At the RPBE//rev-vdW-DF2 level, the reaction Ru(dmbd)(CO)3* → Ru(dmbd)(CO)2* + CO* on Ru(10-15) (dmbd: 2,3-dimethylbutadiene) (remark: it probably has a faster way to split) shows an activation barrier from the adsorbed reactant of 0.61 eV and an energy of the transition state relative to the gas-phase reactant of -0.77 eV.

At the rev-vdW-DF2 level, the reaction Mo((CH3)3CN)2(N(CH3)2)2* → Mo(CH3C(CH2)(CH3)N)((CH3)3CN)(N(CH3)2)2* + H* on Mo(110) precovered with 1.7 N(CH3)2 per nm² (1.75 nm² cell) (remark: this method missed its lab check on clean surfaces' barriers) shows an activation barrier from the adsorbed reactant of 0.51 eV, an energy of the transition state relative to the gas-phase reactant of -3.56 eV and an energy of the transition state less that on the clean surface, both relative to the gas of 0.36 eV.